| compound | symmetry | system | theory | remark | result |
|---|---|---|---|---|---|
| Ni3Au | #139 | lithium substitutional on nickel (site 1 of 2), dopant: Li, 6.67% | PBEsol+DMFT | - | largest screened d-shell local moment in the paramagnetic phase 0.374 μB; largest instantaneous d-shell magnetic moment 1.024 μB |
| cobalt(II) pyrophosphate (Co2P2O7) | #14 | neutral oxygen vacancy (site 3 of 4), 44 atoms per supercell | PBEsol+DMFT | not the ground state | largest screened d-shell local moment in the paramagnetic phase 2.917 μB; largest instantaneous d-shell magnetic moment 2.932 μB |
| corundum-type vanadium trioxide | - | - | PBEsol+DMFT | - | largest screened d-shell local moment in the paramagnetic phase 1.629 μB; largest instantaneous d-shell magnetic moment 2.062 μB |
| Ti2V2GaS8 | #44 | hafnium substitutional on titanium, substitution level 1/4 | PBEsol+DMFT | - | largest screened d-shell local moment in the paramagnetic phase 1.119 μB; largest instantaneous d-shell magnetic moment 2.050 μB |
| ScTaRuFe | #216 | tungsten substitutional on tantalum, substitution level 1/8 | PBEsol+DMFT | - | largest screened d-shell local moment in the paramagnetic phase 0.297 μB; largest instantaneous d-shell magnetic moment 1.732 μB |
| Y2TiNbSi2 | #115 | neutral titanium vacancy, 24 atoms per supercell | PBEsol+DMFT | - | largest screened d-shell local moment in the paramagnetic phase 0.372 μB; largest instantaneous d-shell magnetic moment 1.783 μB |
| Ni5O8 | #12 | neutral nickel vacancy (site 1 of 3), 26 atoms per supercell | PBEsol+DMFT | not the ground state | largest screened d-shell local moment in the paramagnetic phase 1.314 μB; largest instantaneous d-shell magnetic moment 1.639 μB |
| MnFeCoNi | #119 | neutral antisite manganese on the cobalt sublattice, 32 atoms per supercell | PBEsol+DMFT | - | largest screened d-shell local moment in the paramagnetic phase 1.864 μB; largest instantaneous d-shell magnetic moment 2.660 μB |
| Hf3TiIr12 | P4/mmm | neutral Hf vacancy (site 1 of 2), 32-atom cell | PBEsol+DMFT | - | largest screened d-shell local moment in the paramagnetic phase 0.000 μB; largest instantaneous d-shell magnetic moment 1.560 μB |
| (100)-oriented YFe4Ge2 surface | #136 | thickness t = 10.7 Å | PBEsol+DMFT | - | largest screened d-shell local moment in the paramagnetic phase 1.942 μB; largest instantaneous d-shell magnetic moment 2.420 μB |
| MnCo3Ga2 | #123 | - | PBEsol+DMFT | - | largest screened d-shell local moment in the paramagnetic phase 3.258 μB; largest instantaneous d-shell magnetic moment 3.479 μB |
| TiAl3-type Pd3In | - | lead substitutional on indium, substitution level 1/8 | PBEsol+DMFT | - | largest screened d-shell local moment in the paramagnetic phase 0.019 μB; largest instantaneous d-shell magnetic moment 0.686 μB |
| Cs2KMoCl6 | Fm-3m | - | PBEsol+DMFT | - | largest screened d-shell local moment in the paramagnetic phase 2.828 μB; largest instantaneous d-shell magnetic moment 3.010 μB |
| L12 CoNi3 | #221 | - | PBEsol+DMFT | - | largest screened d-shell local moment in the paramagnetic phase 1.409 μB; largest instantaneous d-shell magnetic moment 1.792 μB; QP mass enhancement 3.131 |
| Mn2Ge | P63/mmc | - | PBEsol+DMFT | - | largest screened d-shell local moment in the paramagnetic phase 2.653 μB; largest instantaneous d-shell magnetic moment 3.029 μB |
| Co3Si | #139 | - | PBEsol+DMFT | - | largest screened d-shell local moment in the paramagnetic phase 1.531 μB; largest instantaneous d-shell magnetic moment 1.813 μB |